DFT results

Within ωB97X-D3(BJ), the protonolysis reaction Ta(CH₃)₃Cl₂(g) + HI(g) → Ta(CH₃)₂Cl₂I(g) + CH₄(g) is found to have a R_Ta–C (reacting bond in reactant 1) of 2.14 Å, a BO_Mayer(Ta–C) of the reacting bond in reactant 1 of 1.10, a Ta partial charge in the first reactant (Hirshfeld scheme) of 0.68 e, a reacting H-I bond distance in reactant 2 of 1.61 Å and a Mayer bond order of the reacting H-I bond in the second reactant of 0.99.
an intermediate minimum on the potential energy surface for the gas-phase ligand exchange TaH(CH₃)₂Cl₂ + BH₃ → TaH₂(CH₃)Cl₂ + BH₂CH₃ (total spin 0, having both the existing and the new bonds) was studied in ωB97X-D3(BJ), where its Ta–C separation for the bond that undergoes scission in the reaction equals 2.54 Å, its Mayer bond order (MBO) of the Ta–C bond cleaved during the reaction equals 0.28, its B–H separation for the bond that undergoes scission in the reaction equals 1.28 Å, its Mayer bond order (MBO) of the B–H bond cleaved during the reaction equals 0.58, its Ta–H distance (bond formed in the reaction) equals 1.95 Å and its Mayer bond order of the Ta–H bond formed in the reaction equals 0.36.